| Compound | Symmetry | System | Theory | Remark | Result |
|---|---|---|---|---|---|
| Co5Mo | #65 | - | PBEsol+DMFT | - | largest long-lived d-shell local moment in the paramagnetic state 0.537 μB; max. d-shell μ_inst 1.778 μB; quasiparticle mass enhancement factor m*/m_b 1.801 |
| Al3Cu4 | #146 | - | PBEsol | - | mean atomic volume 12.7 Å³/atom |
| C10H4Cl2N4S4 | #14 | - | vdW-DF2 | doubtful | average electron effective mass 0.92 m0 |
| CdRb2GeSe4 | #82 | - | TPSSh | - | strong-absorption edge at α = 10 × 10⁴ cm⁻¹ 3.059 eV; spectral reflectance at 589 nm 17.55 %; 589 nm refractive index 2.442; optical extinction coefficient at a wavelength of 589 nm 0.000; 193 nm refractive index 1.895; optical extinction coefficient at a wavelength of 193 nm 1.522 |
| Mg2SnSiAs4 | I-4 | +2% biaxial strain in the (100) plane | HSE06 | - | theoretical E_g^dir 1.723 eV; median of the optical transition energies 4.669 eV; strain energy E_s 5.061 meV atom⁻¹; ⟨σ_∥⟩ (tension positive) 1.577 GPa |
| PbZr2B | #166 | on the lattice of Zr2GaB | PBEsol | - | DOS within ~0.2 eV of E_F 0.367 states/eV per atom |
| In7Pb5 | Pmm2 | +0.75% biaxial strain in the (001) plane | r2SCAN+SOC | doubtful | strain energy E_s 0.464 meV atom⁻¹ |
| Nb4Mn | #12 | - | r2SCAN | - | DOS within ~0.2 eV of E_F 0.807 states/eV per atom |